DFT results

With one-shot HSE06 on r²SCAN+rVV10 orbitals and geometries, we obtain for a slab model of the tetragonal ZrO2 (101) surface (P42/nmc, free-standing, 6 cation layers) (indexed using lattice constants 3.6 × 3.6 × 5.2 Å, uncoated, 1 V_O and 2 Zr-site Dy per lateral cell of 45 Å², dopants confined to the outermost cation plane) (remark: the same calculation in r2SCAN+rVV10 missed its lab check; the doped film is only metastable with the dopants in the middle) an E_seg of Dy from mid-film, negative = favorable of -0.504 eV per Dy.